LiTiIrSn intermetallic (No. 216) by PET-OMAD-S (machine-learned potential) (remark: without LO-TO splitting) => ω_max(Γ) 390 cm-1
NiPt2Cu (Pmmm) by DFT (PBEsol) => bulk modulus K 240 GPa
calcium platinum lead oxide CaPtPb2O6 (No. 65) by DFT (PBEsol) (remark: doubtful: the average over energy may be far from the value at the Fermi level itself, and can even change the other way) => D(E) averaged from about 0.2 eV below to about 0.2 eV above EF 0.306 states/eV per atom
VZn3Ga3 intermetallic (No. 166) by DFT (PBEsol) => V/N 15.3 Å³ per atom